DFT results

We ran DFT (r2SCAN) on tetragonal Ni4Zn5 (space group I4/mmm) and found that its density of states within about 0.2 eV of the Fermi energy is 0.459 states/eV per atom.
When orthorhombic Ti3SiB (space group Cmcm) (at 4 GPa) is calculated with DFT (r2SCAN), the density of states within about 0.2 eV of the Fermi energy is 0.629 states/eV per atom.